- low-density amorphous structure of InGaZnO4 at 5.53 grams per cubic centimetre, Zn atom (with a share of the trapped electrons; neighbours O at 2.01, 2.05 and 2.14 Å; nearest metal Ga at 2.42 Å; 3.24 Å from the defect) at interstitial H (charge -1; as a hydroxyl; nearest metals Zn at 2.4 Å, Zn at 2.6 Å, In at 2.8 Å, Zn at 3.2 Å and In at 3.3 Å): HSE06 ΔSCF on r2SCAN geometries (remark: not checked against measurements; a learned potential made the glass; metals trap two of the electrons, and in HSE06 such forms are almost never as stable as charge +1; without the cell's charged background, about 0.2 eV higher per unit of positive charge) core-level Zn 2p binding-energy shift (relative to its element's mean in the defect-free film) -0.10 eV